Computed values

* CH2CCH(ads) → CH2C(ads) + CH(ads) on Ru(0001): harmonic transition-state theory on r²SCAN+rVV10//rev-vdW-DF2 (remark: the same calculation in rev-vdW-DF2 missed its lab check on barriers) log10 k_f(200 °C) in s⁻¹ 4.6, log10 k_f(300 °C) in s⁻¹ 6.0, log10 k_f(400 °C) in s⁻¹ 7.0, 300 °C reverse rate constant per site at unit coverages, log10(k/s⁻¹) 0.5
* H2O* + F* -> HF* + OH* on Mo (321): harmonic transition-state theory on optB88-vdW//rev-vdW-DF2 (remark: the same calculation in rev-vdW-DF2 missed its lab check on barriers) log10 of the forward rate constant in s⁻¹ at 200 °C, per site at unit coverages 6.2, log10 of the forward rate constant in s⁻¹ at 300 °C, per site at unit coverages 7.2, log10 of the forward rate constant in s⁻¹ at 400 °C, per site at unit coverages 7.9, 300 °C reverse rate constant per site at unit coverages, log10(k/s⁻¹) 10.4